Calculated properties

We ran binary-encounter-Bethe (BEB) theory on G0W0 levels//ωB97X-D3(BJ) on gaseous CoHCl (name: chlorohydridocobalt) (remark: not checked against measurements) and found that its total ionization cross section at an incident electron energy of 100 eV is 7.15 Å², its total ionization cross section at an incident electron energy of 200 eV is 6.01 Å², its total ionization cross section at an incident electron energy of 500 eV is 3.80 Å² and its total ionization cross section at an incident electron energy of 1000 eV is 2.40 Å².
We ran binary-encounter-Bethe (BEB) theory on G0W0 levels//ωB97X-D3(BJ) on gaseous OsOCl4 (name: tetrachlorooxoosmium) (remark: not checked against measurements) and found that its total ionization cross section at an incident electron energy of 100 eV is 19.3 Å², its total ionization cross section at an incident electron energy of 200 eV is 15.2 Å², its total ionization cross section at an incident electron energy of 500 eV is 8.90 Å² and its total ionization cross section at an incident electron energy of 1000 eV is 5.38 Å².